Simulation summary

formula, symmetry, case, method, remark, result
WPt6In, No. 123, -, DFT-PBEsol, -, DOS within ~0.4 eV of E_F 0.642 states/eV per atom
ZrNi2Si2, No. 139, -, DFT (LDA), -, DOS within ~0.4 eV of E_F 0.605 states/eV per atom
wurtzite GaAs, P63mc, "Hg substituting for Ga, 1 in 18", PBEsol+D3(BJ), doubtful: it includes the strain energy of another functional's geometry, ΔE_sub 1.47 eV
LaAuAlGa5, No. 99, -, PET-OMAD-S (machine-learned potential), -, bulk elastic modulus 73 GPa
rhombohedral KO3I, R3m, "(11-20) surface, 6.2 Å film", PBEsol+D3(BJ), -, EA 2.81 eV
La3Pt9AlB2, No. 164, "point defect Lu_La (6-fold site), 1 in every 6 substituted", DFT-PBEsol, -, ΔE_sub 0.19 eV
Rb2Ni3S4, No. 69, "(110) facet, d_slab = 7.5 Å", DFT-PBEsol, -, largest local spin magnetic moment μ_spin 0.462 Bohr magnetons
NaSrPb3B3N6, No. 166, -, PET-OMAD-S (machine-learned potential), -, ΔH_f -0.39 eV atom⁻¹
ScBiSb2Se6, No. 8, "nanosheet, 2-layer", r2SCAN+rVV10, doubtful, EA 4.41 eV
willemite-II Si3N4, No. 220, "neutral point defect H_i, 28-atom supercell, N-rich conditions", WC, doubtful: it includes the strain energy of another functional's geometry, E_form 3.02 eV
AgC2O2, No. 14, "point defect P_C (site 2 of 2), 6.25% P doping", DFT-PBEsol, -, net spin magnetic moment per cell 1 Bohr magnetons; largest local spin magnetic moment μ_spin 0.179 Bohr magnetons
hexagonal PdTe, -, "(11-20) facet, d_slab = 8.3 Å", vdW-DF3-opt1, -, DOS within ~0.2 eV of E_F 0.518 states/eV per atom
HfTe2, R-3m, "sheet, 1 layer", rev-vdW-DF2, doubtful, electron work function 4.88 eV
Ti3Pt2NiGe3, No. 156, "(11-20) facet, d_slab = 8.2 Å", N12-SX, -, computed lowest direct band-gap energy E_dir 0.413 eV
IrPTe, No. 198, "(001) facet, d_slab = 15.1 Å", HISS, -, E_vac − E_VBM 5.53 eV
In3AlAs4, No. 156, "(11-20) facet, d_slab = 6.3 Å", DFT (LDA), -, E_vac − E_VBM 5.38 eV
InAl8, I4/mmm, "(001) surface, 6.0 Å film", DFT-HSE06, -, computed VBM–CBM gap 0.00 eV
Ba2PbSrO4, Cmmm, -, DFT (LDA), -, computed VBM–CBM gap 2.41 eV
Ta2W4Mo, No. 166, -, r2SCAN+rVV10, -, DOS within ~0.4 eV of E_F 0.386 states/eV per atom
BaCuO2, No. 152, "neutral point defect V_Cu, 36-atom host supercell, chemical potentials taken from the elemental phases", DFT-r2SCAN, -, E_form 1.58 eV
Mn2Fe3Pd3Ni2, No. 99, "(110) facet, d_slab = 3.8 Å", HSEsol, not the ground state; doubtful: it includes the strain energy of another functional's geometry, surface energy 1.79 J/m²
BaSrSi, Pnma, "(100) surface, 12.6 Å film", DFT-HSE06, -, computed VBM–CBM gap 0.40 eV
W3MoSi8, Cmmm, "Ge substituting for Si (next to 1 Mo, 5 Si and 4 W), 6.25% Ge", DFT-r2SCAN, -, a 6.441 angstrom; b-axis length 15.66 angstrom; c-axis lattice parameter 3.219 angstrom; average bond length at the dopant site (10 nearest neighbors) 2.645 angstrom; relative variation of the volume per atom 0.762 %
GeSb4S7, P21/m, "Cl substituting for S (site 6 of 7), 1 in 28", vdW-DF2, doubtful, ΔE_sub -0.24 eV
TaPd7, No. 12, "point defect Ag_Pd (next to 8 Pd and 4 Ta), 1 in every 28 substituted", DFT-r2SCAN, -, DOS within ~0.4 eV of E_F 0.487 states/eV per atom
Nb4WGe3, No. 15, -, DFT-r2SCAN, -, a 11.32 angstrom; b-axis length 10.10 angstrom; c-axis lattice parameter 5.119 angstrom
BaCoTe2O8, C2/m, "(100) surface, 4.2 Å film", r2SCAN+rVV10, -, EA 6.18 eV
ZnTa2O6, No. 5, -, DFT (LDA), doubtful: it includes the strain energy of another functional's geometry, ΔH_f -2.84 eV atom⁻¹
MgAg5Ga6, No. 12, "neutral point defect V_Ga (site 2 of 2), 36-atom host supercell, chemical potentials taken from the elemental phases", DFT-PBEsol, doubtful, E_form 0.50 eV
Sc5HfZn6, -, "(010) film, about 14 Å thick ({110} on the underlying cubic axes), with Zr for the outermost Sc", DFT-HSE06, -, DOS within ~0.2 eV of E_F 0.675 states/eV per atom
Y3PdZn3Ge2, No. 189, -, DFT-PBEsol, -, ΔH_f -0.79 eV atom⁻¹
YbSi3, I4/mmm, "neutral H interstitial, 64-atom cell, Yb-rich", DFT-HSE06, doubtful: it includes the strain energy of another functional's geometry, E_form 1.02 eV